First-principles data

Q: What does PBE0@PBE give for cadmium zinc tin oxide (CdZnSn2O6) (#146) (+1% biaxial strain in the (0001) plane)?
A: The calculated lowest direct bandgap is 3.358 eV.

Task: estimate the hybrid DFT (HSE06) result for CaTiO2Te (P4/mmm).
Answer: calculated lowest direct bandgap 1.636 eV